Calculated properties

HSE06 run on HfWSi2C4 (space group P3m1) finished: lowest ω_opt(Γ) (< 0 if imaginary) = 55.04 cm-1
HISS run on Na2MgSnSe4 (space group I-4), at 2 GPa finished: theoretical minimum vertical band gap = 2.986 eV
r²SCAN run on Nb6Cu3Ag (space group Amm2) finished: theoretical VBM–CBM gap = 0.00 eV
r²SCAN run on Ga2TaAsO8 (space group Cmmm), -1.2% biaxial strain in the (010) plane finished: cell volume per atom = 10.0 Å3/atom
r²SCAN run on SnSi3 (space group P-3m1) (remark: without LO-TO splitting) finished: highest optical phonon frequency at Γ = 483 cm-1
PBEsol run on SmLa2O4Br (space group P4/mmm) finished: average DOS within approximately ±0.2 eV of the Fermi level = 0.762 states/eV per atom, spin polarization around the Fermi energy = 100 %, G_Hill = 23.10 GPa, Hill-averaged Young's modulus = 61.21 GPa, elastic stiffness constant C11 = 148.5 GPa, elastic stiffness constant C12 = 55.87 GPa
r²SCAN+SOC run on CaSc2In3 (space group P4/mmm) finished: cell volume per atom = 24.2 Å3/atom
HSE06 run on Rb2TaNbO6 (space group Amm2) finished: theoretical minimum vertical band gap = 3.736 eV
PBEsol run on TiTaCo2Si2 (space group Amm2) finished: lowest ω_opt(Γ) (< 0 if imaginary) = 100.2 cm-1
MACE-MPA-0 (machine-learned potential) run on Mg2IrCuN2 (space group Pmmm) finished: bulk modulus B = 129 GPa
HISS run on VAl3 (space group Pm-3m), at 12 GPa finished: average DOS within approximately ±0.2 eV of the Fermi level = 0.365 states/eV per atom, Fermi-surface average of v_F = 5.709 10⁵ m/s
PBEsol run on ScNiZn4 (space group P-6m2) finished: bulk modulus B = 114 GPa
HISS run on CaYC4 (space group Cmmm) finished: lowest ω_opt(Γ) (< 0 if imaginary) = 104.4 cm-1
HSE06 run on Tl2TeCl2Br4 (space group I4/m) finished: heat of formation = -0.75 eV/atom
PBEsol run on Be3CdZn3Se7 (space group R3m), on the lattice of Be3CdZn3S7 finished: theoretical minimum vertical band gap = 1.571 eV
r²SCAN run on Ba5SnS6 (space group C2/m) (remark: doubtful) finished: hole effective mass m_h* harmonically averaged over directions = 1.710 m_e